{"formula": "gaseous TiF(NH2)", "case": "name: amidofluorotitanium", "xc": "binary-encounter-Bethe (BEB) theory on G0W0 levels//ωB97X-D3(BJ)", "remark": "not checked against measurements", "σ_max (total electron-impact ionization) [Å²]": 8.38, "E(σ_max) for electron-impact ionization [eV]": 84}
{"formula": "gaseous GeF(NH2)2", "case": "name: diamidofluorogermanium", "xc": "binary-encounter-Bethe (BEB) theory on G0W0 levels//ωB97X-D3(BJ)", "remark": "this method missed its lab check", "σ_max (total electron-impact ionization) [Å²]": 9.89}
{"formula": "gaseous SiI(OMe)", "case": "name: iodo(methoxo)silicon", "xc": "binary-encounter-Bethe (BEB) theory on Hartree-Fock orbitals with an ωB97M-V threshold", "remark": "this method missed its lab check", "σ_max (total electron-impact ionization) [Å²]": 12.6}
{"formula": "gaseous BH(NEtMe)", "case": "name: (ethylmethylamido)hydridoboron", "xc": "binary-encounter-Bethe (BEB) theory on Hartree-Fock orbitals with an ωB97M-V threshold", "remark": "this method missed its lab check", "σ_max (total electron-impact ionization) [Å²]": 12.4}
{"formula": "gaseous IrOF3", "case": "name: trifluorooxoiridium", "xc": "binary-encounter-Bethe (BEB) theory on G0W0 levels//ωB97X-D3(BJ)", "remark": "not checked against measurements", "σ_max (total electron-impact ionization) [Å²]": 9.84, "E(σ_max) for electron-impact ionization [eV]": 106}
{"formula": "gaseous SiF(NH2)", "case": "name: amidofluorosilicon", "xc": "binary-encounter-Bethe (BEB) theory on G0W0 levels//ωB97X-D3(BJ)", "remark": "this method missed its lab check", "σ_max (total electron-impact ionization) [Å²]": 6.93}
{"formula": "gaseous W(CO)4(NCMe)", "case": "name: (acetonitrile)tetracarbonyltungsten", "xc": "binary-encounter-Bethe (BEB) theory on G0W0 levels//ωB97X-D3(BJ)", "remark": "not checked against measurements", "σ_max (total electron-impact ionization) [Å²]": 24.6, "E(σ_max) for electron-impact ionization [eV]": 82}
{"formula": "gaseous TiCp2Cl2", "case": "name: dichlorobis(cyclopentadienyl)titanium", "xc": "binary-encounter-Bethe (BEB) theory on G0W0 levels//ωB97X-D3(BJ)", "remark": "not checked against measurements", "σ_max (total electron-impact ionization) [Å²]": 35.1, "E(σ_max) for electron-impact ionization [eV]": 70}